r2SCAN meta-GGA gives a Rh-on-W substitution in WO3 (space group P21/c) a distance between Rh and its nearest neighbor O in the +1 charge state of 1.79 Å, a Rh off-site displacement, q = +1 of 0.17 Å, a distance between Rh and its nearest neighbor O in the 0 charge state of 1.79 Å, a Rh off-site displacement, q = 0 of 0.15 Å, a distance between Rh and its nearest neighbor O in the -1 charge state of 1.78 Å and a Rh off-site displacement, q = -1 of 0.17 Å. DD-RSH-CAM predicts that a Rh-on-Nb substitution in zeta-Nb2O5 (remark: this charge state isn't settled) has a distance between Rh and its nearest neighbor O in the +4 charge state of 1.76 Å and a Rh off-site displacement, q = +4 of 0.59 Å. r2SCAN meta-GGA gives a Rh-on-Ge substitution in tetragonal GeO2 a distance between Rh and its nearest neighbor O in the +1 charge state of 1.93 Å, a Rh off-site displacement, q = +1 of 0.00 Å, a distance between Rh and its nearest neighbor O in the 0 charge state of 1.94 Å, a Rh off-site displacement, q = 0 of 0.00 Å, a distance between Rh and its nearest neighbor O in the -1 charge state of 1.98 Å and a Rh off-site displacement, q = -1 of 0.00 Å. HSE06 hybrid DFT gives a Rh-on-Ti substitution in macedonite (TiPbO3) a distance between Rh and its nearest neighbor O in the -2 charge state of 2.05 Å, a Rh off-site displacement, q = -2 of 0.21 Å, a distance between Rh and its nearest neighbor O in the -3 charge state of 2.05 Å and a Rh off-site displacement, q = -3 of 0.26 Å. DD-RSH-CAM predicts that a Rh-on-Li substitution in ferroelectric TaLiO3 (space group R3c) has a distance between Rh and its nearest neighbor O in the +5 charge state of 1.90 Å, a Rh off-site displacement, q = +5 of 0.33 Å, a distance between Rh and its nearest neighbor O in the +3 charge state of 1.94 Å, a Rh off-site displacement, q = +3 of 0.30 Å, a distance between Rh and its nearest neighbor O in the +2 charge state of 2.00 Å and a Rh off-site displacement, q = +2 of 0.33 Å.